Calculated properties

## Na$_3$BiSc$_2$Se$_6$ (sodium bismuth scandium selenide) (space group #12)
r2SCAN meta-GGA results
formation enthalpy: -1.5 eV per atom

## Y$_4$Fe$_3$Al$_{16}$ intermetallic (space group #123)
r2SCAN meta-GGA results
formation enthalpy: -0.4 eV per atom